First-principles data

| formula | symmetry | system | functional | result |
|---|---|---|---|---|
| Sc2CrIr5B2 | #127 | Mo(Cr) defect, 1/4 substitution | SevenNet-0 (machine-learned potential) | energy of substitution -0.18 eV |
| TiVInC | #186 | - | DFT (PBEsol) | mean atomic volume 13.8 A^3/atom |
| Sn4Si4C3Ge5 | #1 | Sb(Si) defect (site 1 of 4), 1/8 substitution | r2SCAN meta-GGA | energy of substitution 0.26 eV |
| TiWO4 | Pnc2 | - | CHGNet 0.3.0 (machine-learned potential) | bulk modulus B 135 GPa |
| YCo2AlC(100) slab | #63 | 7.6 Å thick layer | r2SCAN+rVV10 | vacuum work function 4.27 eV |
| Ta3WRu2 | Imma | (001) surface, 13.4 Å film | r2SCAN meta-GGA | surface energy per unit area 2.97 J m⁻² |
| ZrTiZnGa | #119 | Nb(Zr) defect, 1/8 substitution | HSE12s | N(E) within ~0.4 eV of EF 0.583 states/eV per atom |
| Ag15In4Bi | #123 | neutral Va(In) defect (site 2 of 2), 40-atom supercell, referenced to the pure elements | PET-MAD-S 1.6 (machine-learned potential) | defect formation enthalpy ΔHf 1.06 eV |
| InGa3Al2P6 | Pmm2 | neutral P vacancy (site 6 of 6), 24-atom cell | rSCAN | calculated largest gap near EF 0.544 eV; calculated electronic gap between occupied and empty levels 0.000 eV |
| Mo3Zn2N | #213 | P(N) defect, 1/4 substitution | HSE06 hybrid DFT | calculated electronic gap between occupied and empty levels 0.000 eV |
| La6SnBi | #123 | Mg(Sn) defect, 1/4 substitution | r2SCAN meta-GGA | unit-cell parameter a 5.066 Å; lattice parameter c 10.14 Å; average nearest-neighbor distance at the 12-coordinate dopant site 3.643 Å; ΔV_atom/V_atom 0.721 % |
| Hf6NO(11-20) slab | #148 | 11.0 Å thick layer | r2SCAN+D3(BJ) | vacuum work function 3.38 eV |